Crystal	Symmetry	Case	Functional	Remark	Result
tetragonal intermetallic PtMn	P4/mmm	[001] axis strained by +1.6%, remaining dimensions unchanged	rev-vdW-DF2	-	net magnetic moment μ 0.00 μB/atom
BaTa2O6	P-31m	-	hybrid DFT (HSE06)	-	volume 15.7 Å³/atom
Ta4WRu	P4/mmm	-	DFT (PBEsol)	without LO-TO splitting	maximum zone-center phonon frequency (no LO-TO splitting) 206 cm-1
monoclinic strontium antimonide SrSb3	C2/m	-	N12	-	volume 32.3 Å³/atom